Calculated properties

Ni(CH3N(CH3)CH2C(CH3)O)(dmap) adsorbed on Al-terminated NiAl(100) (dmap: 1-dimethylamino-2-propoxide) was studied in r²SCAN+rVV10//rev-vdW-DF2 (remark: the same calculation in rev-vdW-DF2 missed its lab check; close to its periodic image, so may depend on the cell's size), where its ΔE_form, energy zero set by solid Ni and CH₄, H₂O, NH₃ and H₂ gases equals 5.51 eV.
Ru(Me-amd)2(CO)2 adsorbed on Ru(0001) precovered with 5.7 NH per nm² (1.59 nm² cell, Me-amd: N,N'-dimethylacetamidinate) was studied in r²SCAN+rVV10//rev-vdW-DF2 (remark: the same calculation in rev-vdW-DF2 missed its lab check on clean surfaces), where its adsorption energy E_ads (negative = bound) equals -4.11 eV and its ΔΔE_ads vs. clean surface (positive = weaker binding) equals 1.41 eV.
Within HSE06, a normal Si–Si bond plus one extra H atom near the interface of SiO₂ with strain-relaxed Si₀.₅Ge₀.₅(001) (0.7 Å into the Si0.5Ge0.5 from interface 2) (remark: one site in one model; the passivant doesn't stay bonded at the defect) is found to have a M_tot (spin) for charge state -1 of 0.00 μB, a d_min of the H atom (bond to Si, q = -1) of 1.531 Å and an intrinsic atomic orbital charge, H atom, q = -1 of -0.17 e.
Interstitial Pt in 1T-HfS2 in P-3m1 (with the pure elements as reservoirs) was studied in HSE06 (remark: a lower state may be missing; not converged with the cell's size; a hybrid suits this metal reservoir poorly; not checked against measurements), where its energy of formation for net charge +4 with the electron chemical potential at the VBM equals -1.46 eV and its energy of formation for net charge +3 with the electron chemical potential at the VBM equals -1.26 eV.
Within RPBE//rev-vdW-DF2, the reaction Ru(dmbd)(CO)3* → Ru(dmbd)(CO)2* + CO* on Al-terminated RuAl(100) precovered with 4.3 C2H5 per nm² (1.61 nm² cell, dmbd: 2,3-dimethylbutadiene) (remark: the saddle has no imaginary mode on a rigid slab; it binds differently on the clean surface) is found to have a ΔΔE_TS (covered − clean, each vs. gas phase) of 2.43 eV.
Within HSE06, the C–Cr complex (C_Si–Crᵢ) in diamond cubic Si in Fd-3m, no. 227 (net spin 5 μB at charge +1 and 4 μB at charge 0, in a metastable form at charge 0) (remark: the pair isn't bound at some charges; a lower electronic state isn't ruled out; such energies were too low in their lab check) is found to have a vertical photoionisation energy for electron release from charge state 0 of 0.20 eV, a vertical emission energy for radiative capture of a hole by the defect in charge state 0 of 0.94 eV and a vertical optical ionization energy, hole to the valence band, initial charge state +1 of 1.10 eV.
Within DD-PBE0 on HSE06 geometries, N on O's site next to Sc on Hf's site in monoclinic HfO2 in P21/c (charge -1, spin 1/2, on the O site with 4 Hf at a mean 2.20 Å, about C1 symmetry, nucleus: O with 2 Hf at 2.04 to 2.10 Å and 1 Sc at 2.07 Å, 2.63 Å from the atom with the most spin, mean of 2 alike) (remark: this charge is never the stable one) is found to have an isotropic ¹⁷O hyperfine constant A_iso of -13.8 MHz, an anisotropic part b of the ¹⁷O hyperfine interaction (A∥ = a_iso + 2b) of -6.41 MHz and a ∫(ρ↑ − ρ↓) dV over the atom's Voronoi cell of 0.036 electrons.
Si-Si scission by OH⁻(aq) (Si model cluster: Si(OH)₃-SiH(SiH₃)₂) (3 further explicit waters, etchant at 1 mol/L, associative path) was studied in ωB97M-V/C-PCM//B3LYP-D4 (remark: this method missed its lab check; the change with temperature is unreliable), where its log₁₀(k_TST/s⁻¹) per bond (80 °C, [etchant] = 1 M) equals 5.5.
an isolated Os⁰–Hg⁰ atom pair (lowest electronic state found, classical scattering by the repulsive part of the potential, by centre-of-mass energy) was studied in scalar-relativistic CCSD(T) (remark: not checked against measurements; less sure, as one determinant describes the pair poorly), where its σ_MT(E = 100 eV) equals 5.85 Å² and its σ_MT(E = 300 eV) equals 3.84 Å².
Within r²SCAN+rVV10, tetragonal (P42/nmc) Hf0.5Zr0.5O2 with Tb on 18.8% of the cation sites and compensating vacancies on 4.69% of the O sites (stress-free, one quasi-random Hf13Zr13Tb6O61 cell) (remark: the tetragonal cell is distorted, and is tetragonal only on average; nearer to cubic than to tetragonal) is found to have a Tb effective coordination number of 7.3, an average bond length l_av of Tb of 2.343 Å, a Hf effective coordination number of 6.8, an average bond length l_av of Hf of 2.136 Å, a Zr effective coordination number of 6.8 and an average bond length l_av of Zr of 2.156 Å.
A surface O atom (bonded to 2 Al; 4.9 Å below the adsorbate-free surface's top heavy atom) beside reacted Zr(NEtMe)4 (turned into C12H33N4Zr (with H from the slab, on O)) on amorphous Al₂O₃ with 7.2 OH groups/nm² (coverage 0.45 per nm²) was studied in r²SCAN+rVV10 (remark: one small patch, and a learned potential made the glass; the surface is metastable, as it has a lower form; other products may be lower), where its length of the shortest oxygen–aluminum bond equals 1.70 Å and its maximum bond distance r_max(O–Al) equals 1.72 Å.
A Ga atom (neighbours O at 1.87, 1.88, 1.91, 1.92 and 2.03 Å; nearest metal Ga at 2.81 Å) in amorphous Ga-Zn oxide (Ga:Zn = 5:1) (defect-free, quenched sample 4) was studied in r2SCAN (remark: not checked against measurements; a learned potential made the glass), where its Ga 1s binding energy shift in the initial-state approximation, relative to the Ga mean in the pristine film equals -0.26 eV.
Within DD-r²SCAN, Ti on Hf's site next to interstitial H in HfSiO4 in I41/amd (in its lowest form at each charge) (remark: not checked against measurements) is found to have a lowest principal elastic dipole moment at charge +1 and E_F = E_v (positive sign: defect expands the lattice) of -11.1 eV, an intermediate principal value of the elastic dipole tensor (positive = expansive) for charge state +1, Fermi level at the VBM of -6.4 eV and a maximum principal elastic dipole, charge +1, E_F − E_VBM = 0 (positive for expansion) of -2.5 eV.
Within optB88-vdW//rev-vdW-DF2, N₂O* dissociation to N₂* and O* on the Rh(111) surface with 1.9 preadsorbed EtCp ligands per nm² (1.57 nm² cell) (remark: not checked against measurements) is found to have a reaction energy with each species adsorbed separately of -2.26 eV.
The Be–vacancy complex (Be_Ga–Vac_O) in β-Ga₂O₃ in C2/m, no. 12 (on the Ga site with 6 O neighbours at a mean 2.00 Å and the O site with 3 Ga neighbours at a mean 1.87 Å, net spin 1 μB at charge 0 and 0 μB at charge -1, in a metastable form at charge 0) was studied in HSE06 (remark: one charge is never the lowest (negative U)), where its (0/-) CTL above the VBM equals 2.36 eV and its (0/-) CTL below the CBM equals 1.85 eV.
Within RPBE//rev-vdW-DF2, HCO adsorbed on Mo(321) precovered with 6.3 Br per nm² (1.11 nm² cell) (remark: the same calculation in rev-vdW-DF2 missed its lab check on clean surfaces) is found to have a formation energy taking CH₄(g), H₂O(g) and H₂(g) as reference states of 1.76 eV and a ΔΔE_ads vs. clean surface (positive = weaker binding) of 0.87 eV.